Simulation summary

Formula, Symmetry, Case, Method, Remark, Result
the reaction SiI2CH3* → SiICH3* + I* on Si-terminated tetragonal WSi2(112), -, -, optB88-vdW//rev-vdW-DF2, the same calculation in rev-vdW-DF2 missed its lab check, activation barrier from the adsorbed reactant 0.39 eV
a free-standing (100) film of 8 cation layers cut from tetragonal (P42/nmc) ZrO2, -, "indexed on a 3.6 × 3.6 × 5.2 Å cell, 2×1 cell, bare", r2SCAN+rVV10, "not checked against measurements; the film left that phase as it relaxed, and what it became depends on the search", "mean cation Bader charge in cation layer 1 (counted from the surface, mean of both faces) 2.61 e; mean cation Bader charge in cation layer 2 (counted from the surface, mean of both faces) 2.64 e; mean cation Bader charge in cation layer 3 (counted from the surface, mean of both faces) 2.66 e; mean cation Bader charge in cation layer 4 (counted from the surface, mean of both faces) 2.67 e"
MoP, P-6m2, "free-standing 4.93 nm thick (0001) film, 31 atomic layers, Mo-terminated on both sides, T = 300 K, transport along [11-20]", PBEsol + non-self-consistent spin-orbit coupling on rescaled r2SCAN geometries, not checked against measurements, ballistic conductance per width (Fermi level shifted by -0.2 eV) 37.9 G₀/nm; ballistic conductance per width (Fermi level shifted by -0.1 eV) 38.6 G₀/nm; ballistic conductance per width (Fermi level shifted by +0.1 eV) 36.4 G₀/nm; ballistic conductance per width (Fermi level shifted by +0.2 eV) 35.8 G₀/nm
Ru, P6₃/mmc, "Br trapped at a vacancy, equilibrium vacancies, 1 bar HBr + 1 bar H₂, compound formation excluded", RPBE on rescaled r2SCAN geometries, not checked against measurements, log10 of the solubility in Br atoms per host atom (100 °C) -66.7; log10 of the solubility in Br atoms per host atom (400 °C) -38.8; log10 of the solubility in Br atoms per host atom (800 °C) -25.8
α-cristobalite SiO₂(101) terminated by 4.9 non-geminal single silanol groups per nm², -, "reaction O-Co(C5H5)* + H2O → O-Co(OH)* + CpH (co-reactant's ligand exchange; following O-H* + CoCp2 → O-Co(C5H5)* + CpH; the grafted Co is bonded to one O and one OH of the surface), 1.63 nm² supercell", RPBE//r2SCAN+rVV10, not checked against measurements; its electronic state is in doubt; the reference surface isn't in its lowest form; the reference surface relaxed to a lower form, adsorption energy before reaction (negative if bound) -0.60 eV
"slab model of the orthorhombic Pca21 Hf₀.₅Zr₀.₅O₂ (101) surface (free-standing, 6 cation layers)", -, "polarization along c, alternating Hf and Zr planes, 1×2 supercell, 1 O²⁻ moved from the negative to the positive surface per 74 Å² cell", r2SCAN+rVV10, not checked against measurements, surface stress along the cell's 5.04 Å edge (positive if tensile) -1.57 N/m; surface stress perpendicular to the cell's 5.04 Å edge (positive if tensile) 4.00 N/m; magnitude of the shear surface stress along the cell's 5.04 Å edge 0.53 N/m
amorphous InGaZnO4, -, "O atom (bonded to 2 In, 1 Ga and 1 Zn at 1.89 to 2.27 Å), defect-free, quenched sample 7", r2SCAN with semicore states, such values missed their lab check; a learned potential made the glass, quadrupole coupling C_Q of ¹⁷O -1.65 MHz
wurtzite AlN with Mg on 8.33% of the cation sites and Ti on 8.33% of the cation sites, -, "(0001) film at +2% biaxial strain, one quasi-random Al40Mg4Ti4N48 cell, single domain", LDA, the same calculation in r2SCAN+rVV10 missed its lab check, "piezoelectric constant d33,f of a clamped film (along its normal) 11.29 pm/V"
amorphous In-Zn oxide (In:Zn = 1:3), -, "O atom (bonded to 4 Zn; 3.32 Å from the defect) at interstitial H (charge -1; as H on metal; nearest metals Zn at 1.7 Å, Zn at 1.7 Å, Zn at 2.5 Å, Zn at 2.7 Å and Zn at 2.8 Å)", LAK on r2SCAN geometries, such values missed their lab check; a learned potential made the glass; usually not the lowest form at this charge, quadrupole coupling C_Q of ¹⁷O 1.68 MHz
"Mo(110), with half a layer of O in threefold hollows (2×1)", -, "N atom (bonded to 2 C and Hf, and to 2 Mo of the surface) of intact adsorbed Hf(NMe2)4, coverage 0.89 per nm²", r2SCAN ΔSCF on r2SCAN+rVV10 geometries, "its lab check passed, but had no case like this; partly dissociated, with a bond stretched by over 18%; at best metastable, as a reacted form is lower", "core-level N 1s binding energy (from the Fermi level, calibrated to one measured line) 398.41 eV"
gaseous ZrBr4, -, 10 Pa in 100 Pa N₂, unimolecular rate theory on r2SCAN-D4//PBE0-D3(BJ), the same calculation in ωB97M-V missed its lab check on main-group rates, log10 of an upper bound on the total one-step unimolecular decomposition rate in s⁻¹ (100 °C) -40.4; log10 of an upper bound on the total one-step unimolecular decomposition rate in s⁻¹ (200 °C) -28.3; log10 of an upper bound on the total one-step unimolecular decomposition rate in s⁻¹ (300 °C) -20.7; log10 of an upper bound on the total one-step unimolecular decomposition rate in s⁻¹ (400 °C) -15.5
Si₀.₅Ge₀.₅(100)(2×1) with one H per dimer atom, -, "etch step (*Si)SiF3 + HF(g) + H2O(g) → *SiH + H2O(g) + SiF4(g) (HF breaking the last Si-Si back bond, with H2O as the proton's relay; once the site has reacted with 2 HF), initial bonded neighbors of one Si at the site: F 1.58 Å, F 1.59 Å, F 1.59 Å, Si 2.33 Å, 1.22 nm² slab cell", rev-vdW-DF2//r2SCAN+rVV10, not checked against measurements; one random arrangement of the alloy, "co-adsorption energy of both molecules before reaction (negative if bound) -0.70 eV; reaction energy (from the separated reactants to the separated products) -1.42 eV; reaction energy (from the separated reactants to the adsorbed products, before desorption) -1.85 eV; desorption energy of both gaseous products 0.42 eV"
2H-phase WSe₂ (P63/mmc) with 2% Ta-for-W substitution (dopant concentration 3.2×10²⁰ cm⁻³), -, "bulk layered crystal, periodic array of neutral dopants, at the undoped r2SCAN+rVV10 lattice, site symmetry -6m2", r2SCAN+rVV10, not checked against measurements, mean nearest-neighbor distance of Ta 2.566 Å; displacement of Ta from the lattice site 0.00 Å; mean nearest-neighbor distance of the replaced atom in the undoped host 2.533 Å
β-Si₃N₄, -, "Pd_{Si}, net spin moment: 2 μB for charge 0, 3 μB for charge -1", HISS, the spin is unsure; such values missed their lab check, "relaxation energy (charge 0, from the geometry of charge -1) 0.67 eV; Huang Rhys factor (charge 0, from the geometry of charge -1) 14; effective phonon energy (charge 0, along the 0/-1 configuration coordinate) 37 meV; relaxation energy (charge -1, from the geometry of charge 0) 0.83 eV; Huang Rhys factor (charge -1, from the geometry of charge 0) 17; effective phonon energy (charge -1, along the 0/-1 configuration coordinate) 40 meV"
reaction Ti(CH₃)Br₃* → TiBr₃* + CH₃* on Al-terminated γ-TiAl(110), -, -, harmonic transition-state theory on rev-vdW-DF2, this method missed its lab check on barriers, "log10 of the forward rate constant in s⁻¹ (200 °C) 7.5; log10 of the forward rate constant in s⁻¹ (300 °C) 8.6; log10 of the forward rate constant in s⁻¹ (400 °C) 9.4; log10 of the backward rate constant in s⁻¹ (300 °C, per site at unit coverages) 9.7"
MoO₂Cl₂ on clean Co(0001), -, "coverage 1.19 per nm², reacted: split into MoO2Cl (on Co) and Cl (on Co), 1 Mo-Cl bond opened", vdW-DF2, the same calculation in r2SCAN+rVV10 missed its lab check; other products may be lower, reactive adsorption energy from the gas (negative if exothermic) -1.54 eV